DFT results

KBaTi4Si8O24 [C2/m] by DFT (r2SCAN) (remark: the magnetic order is undecided) -> net magnetization 0.1 μB per atom